DFT results

compound; space group; theory; result; lab value
ZnSe; I4/mmm; r2SCAN+rVV10; "ρ_calc 5.345 g/cm³; average nearest-neighbor distance ⟨dNN⟩ 2.514 Å; unit-cell parameter a 3.635 Å; c 13.58 Å; mean bond length between the Zn site and its 5 nearest neighbours 2.603 Å"; ZnSe (sphalerite, F-43m): density 5.264 g/cm³
IrIn4; Im-3m; r²SCAN; "ρ_calc 8.888 g/cm³; average nearest-neighbor distance ⟨dNN⟩ 2.704 Å; unit-cell parameter a 6.244 Å; mean bond length between the Ir site and its 8 nearest neighbours 2.704 Å"; -